{"formula": "ZrAg₂SrTe₄", "sg": "Cmm2", "xc": "DFT-PBE", "CBM effective mass [mₑ]": 0.53}
{"formula": "HgCu₂Br₄", "sg": "I4̄2m", "xc": "DFT-r2SCAN", "CBM effective mass [mₑ]": 0.17}
{"formula": "hexagonal La₂O₃", "sg": "P3̄m1", "case": "under biaxial strain of -4.5% in the (112̄0) plane, other dimensions fixed", "xc": "DFT-r2SCAN", "CBM effective mass [mₑ]": 1.24}
{"formula": "MgGeNP", "sg": "P3m1", "case": "+2% strain along [112̄0], no Poisson relaxation", "xc": "LAK", "CBM effective mass [mₑ]": 0.33}
{"formula": "TaScO₄", "sg": "Cmmm", "xc": "DFT (LDA)", "CBM effective mass [mₑ]": 0.86}
{"formula": "ordered Mg₀.₈Zn₀.₂O", "sg": "I4/m", "case": "under biaxial strain of -1% in the (001) plane", "xc": "DFT-PBEsol", "CBM effective mass [mₑ]": 0.33}
{"formula": "AlGa₂InO₆", "sg": "Cm", "case": "+3% strain along [010], no Poisson relaxation", "xc": "DFT-PBEsol", "CBM effective mass [mₑ]": 0.24}
{"formula": "ZnBa₂TeO₆", "sg": "Fm3̄m", "case": "under biaxial strain of -1% in the (001) plane", "xc": "DFT-PBEsol", "CBM effective mass [mₑ]": 0.19}
{"formula": "Al₆GaSb₇", "sg": "I4̄m2", "case": "under biaxial strain of +0.5% in the (001) plane", "xc": "DFT-PBE", "CBM effective mass [mₑ]": 0.16}
{"formula": "ordered GaTe₀.₂₅Se₀.₇₅", "sg": "P3m1", "case": "under biaxial strain of -0.5% in the (0001) plane", "xc": "r²SCAN+rVV10", "CBM effective mass [mₑ]": 0.12}
{"formula": "Al₅InPAs₅", "sg": "Cm", "xc": "r²SCAN+D4", "remark": "doubtful", "CBM effective mass [mₑ]": 0.32}
{"formula": "TeF₄", "sg": "P2₁2₁2₁", "xc": "PBE+D3(BJ)", "CBM effective mass [mₑ]": 1.26}
{"formula": "InAl₅As₆", "sg": "P31m", "xc": "DFT-PBEsol", "remark": "doubtful", "CBM effective mass [mₑ]": 0.13}
{"formula": "TiHfSr₂O₆", "sg": "Pmm2", "xc": "DFT-r2SCAN", "CBM effective mass [mₑ]": 1.60}
{"formula": "ordered Sc₀.₆In₀.₄N", "sg": "R3̄m", "case": "under biaxial strain of -1.6% in the (0001) plane", "xc": "DFT-PBEsol", "remark": "doubtful: the differences between the cells may be largely numerical noise or rounding", "CBM effective mass [mₑ]": 0.34}
{"formula": "B₁₂PbSn", "sg": "P4/mmm", "xc": "DFT (LDA)", "remark": "doubtful", "CBM effective mass [mₑ]": 0.26}
{"formula": "ZnSn₂CdO₄", "sg": "I4mm", "xc": "PBE+D3", "remark": "doubtful", "CBM effective mass [mₑ]": 0.56}
{"formula": "Pb6S3SeTe2", "sg": "P3m1", "xc": "DFT (LDA)", "CBM effective mass [mₑ]": 0.22}
{"formula": "Zn₃Cd₂S₃Se₂", "sg": "R3m", "case": "under biaxial strain of +1.6% in the (0001) plane", "xc": "WC", "CBM effective mass [mₑ]": 0.13}
{"formula": "SrCaTiZrO6", "sg": "F-43m", "xc": "DFT-r2SCAN", "CBM effective mass [mₑ]": 0.63}
{"formula": "ZnCd₂MgO₄", "sg": "P3m1", "xc": "DFT-r2SCAN", "CBM effective mass [mₑ]": 0.17}
{"formula": "Al₂CS", "sg": "R3m", "xc": "DFT-PBEsol", "CBM effective mass [mₑ]": 0.32}
{"formula": "Zr₂PbSrO₆", "sg": "Pmm2", "xc": "PBE+U", "remark": "doubtful", "CBM effective mass [mₑ]": 1.29}
{"formula": "NbYO₄", "sg": "Pmn2₁", "xc": "PBE+rVV10L", "remark": "doubtful", "CBM effective mass [mₑ]": 3.88}
{"formula": "In4Al2P5Sb", "sg": "Pm", "case": "-4.5% uniaxial strain along [001], other dimensions held", "xc": "DFT-PBEsol", "CBM effective mass [mₑ]": 0.14}
{"formula": "SnTe₂O₆", "sg": "Pa3̄", "xc": "DFT-r2SCAN", "CBM effective mass [mₑ]": 0.54}
{"formula": "ordered WS₁.₇₅Se₀.₂₅", "sg": "P3m1", "case": "at 1 GPa", "xc": "DFT-PBE", "CBM effective mass [mₑ]": 0.52}
{"formula": "SnTiBa₂O₆", "sg": "P4/mmm", "case": "+1% uniaxial deformation along [001]", "xc": "DFT-r2SCAN", "CBM effective mass [mₑ]": 0.39}
{"formula": "Zr₂SrBaO₆", "sg": "P4/mmm", "case": "under biaxial strain of +2% in the (001) plane", "xc": "DFT-r2SCAN", "CBM effective mass [mₑ]": 0.53}
{"formula": "Cs2PtI6", "sg": "Fm-3m", "xc": "DFT-r2SCAN", "CBM effective mass [mₑ]": 0.41}
{"formula": "BiAuO₂", "sg": "P3m1", "xc": "LAK", "CBM effective mass [mₑ]": 0.70}
{"formula": "Sb₂OTe₂", "case": "isolated sheet, biaxial strain ε∥ = +0.75%", "xc": "DFT-PBE", "CBM effective mass [mₑ]": 0.83}